Calculated properties

B3LYP-D4/C-PCM with no outer waters run on aqueous species TeO2(H3SiO4)(OH)3²⁻, octahedral, singlet, ligand bound by 1 O, protonated at O ×3; ligand, in any protonation state: silicate finished: bond length between Te and the ligand O atom = 2.064 Å, d_min(Te=O) = 1.889 Å, d_max(Te=O) = 1.895 Å, d_min(Te–OH) = 2.012 Å, maximum Te–OH bond distance = 2.035 Å